According to r2SCAN, an O atom (bonded to 4 In; 2.59 Å from the defect) at an O vacancy with one H 4.4 Å away (charge -1; as H on metal; the missing O was bonded to 2 In and 2 Zn; the metals nearest to the vacant site are In at 1.8 Å, In at 2.0 Å, Zn at 2.2 Å, Zn at 3.2 Å and In at 3.5 Å) in amorphous In-Zn oxide (In:Zn = 2:1) (remark: such values missed their lab check; a learned potential made the glass; the structure isn't a minimum in HSE06; it may ionize in a larger cell; metals trap two of the electrons, and in HSE06 such forms are almost never as stable as charge +1) has a ¹⁷O quadrupolar coupling constant C_Q of -1.31 MHz and an electric-field-gradient (EFG) asymmetry η of 0.75. According to LAK on r²SCAN geometries, an O atom (bonded to 1 In, 1 Ga and 1 Zn; 3.99 Å from the defect) at interstitial H (charge +1; as a hydroxyl; nearest metals In at 2.5 Å, Ga at 2.6 Å, In at 2.7 Å, In at 2.7 Å and In at 2.7 Å) in amorphous In-Ga-Zn oxide (In:Ga:Zn = 3:1:1) (remark: such values missed their lab check; a learned potential made the glass) has a ¹⁷O quadrupolar coupling constant C_Q of 4.92 MHz. According to HSE06 on r²SCAN geometries, an O atom (bonded to 2 In and 2 Zn; 3.06 Å from the defect) at an O vacancy (charge 0; the missing O was bonded to 2 In and 2 Zn; nearest metals Zn at 2.1 Å, Zn at 2.2 Å, In at 2.3 Å, In at 2.6 Å and Zn at 3.3 Å) in amorphous indium zinc oxide with an atomic In:Zn ratio of 1:2 (remark: such values missed their lab check; a learned potential made the glass) has a ¹⁷O quadrupolar coupling constant C_Q of -1.74 MHz. At the LAK on r²SCAN geometries level, an O atom (bonded to 1 In, 1 Ga and 2 Zn; 2.82 Å from the defect) (the higher in coupling of 2 such) at an O vacancy with one H 3.7 Å away (charge -1; as H on metal; the missing O was bonded to 1 In, 1 Ga and 2 Zn; the metals nearest to the vacant site are Ga at 1.2 Å, Ga at 1.7 Å, Ga at 2.8 Å, Zn at 3.0 Å and In at 3.3 Å) in a-InGaZnO4 (cooling rate 3 K/ps) (remark: such values missed their lab check; a learned potential made the glass; it may ionize in a larger cell; metals trap two of the electrons, and in HSE06 such forms are almost never as stable as charge +1) shows a ¹⁷O quadrupolar coupling constant C_Q of 3.45 MHz. At the r2SCAN level, an O atom (bonded to 2 In and 1 Zn; to 2 In and 2 Zn without the defect; 2.73 Å from the defect) at an O vacancy holding one H (charge -1; as H on metal; the missing O was bonded to 4 In; nearest metals In at 1.7 Å, In at 2.4 Å, In at 2.4 Å, In at 2.8 Å and Zn at 3.4 Å) in amorphous In-Zn oxide (In:Zn = 5:1) (remark: such values missed their lab check; a learned potential made the glass; metals trap two of the electrons, and in HSE06 such forms are almost never as stable as charge +1) shows a ¹⁷O quadrupolar coupling constant C_Q of 4.01 MHz and an electric-field-gradient (EFG) asymmetry η of 0.29. At the r2SCAN level, an O atom (bonded to 3 Ga; 3.21 Å from the defect) at an O vacancy (charge +2; the missing O was bonded to 2 Ga; nearest metals Ga at 2.5 Å, Ga at 2.9 Å, Ga at 3.2 Å, Ga at 3.4 Å and Ga at 3.6 Å) in glassy Ga2O3 (remark: such values missed their lab check; a learned potential made the glass; includes a lasting rearrangement of the glass) shows a ¹⁷O quadrupolar coupling constant C_Q of 4.15 MHz and an electric-field-gradient (EFG) asymmetry η of 0.83. According to r²SCAN with semicore states, an O atom (bonded to 1 In, 1 Ga and 2 Zn at 1.86 to 2.27 Å) in a-In–Ga–Zn–O with cation ratio In:Ga:Zn = 1:3:2 (sample 8, generated by quenching, no defect introduced) (remark: such values missed their lab check; a learned potential made the glass) has a ¹⁷O quadrupolar coupling constant C_Q of 2.39 MHz. At the LAK on r²SCAN geometries level, an O atom (bonded to 1 In, 1 Ga and 1 Zn; to 2 In, 1 Ga and 1 Zn without the defect; 2.48 Å from the defect) at an O vacancy holding two H (charge 0; as two H on metals; the missing O was bonded to 4 In; nearest metals In at 2.1 Å, In at 2.2 Å, In at 2.3 Å, In at 2.4 Å and Ga at 3.2 Å) in amorphous In-Ga-Zn oxide (In:Ga:Zn = 4:1:1) (remark: such values missed their lab check; a learned potential made the glass) shows a ¹⁷O quadrupolar coupling constant C_Q of 4.69 MHz.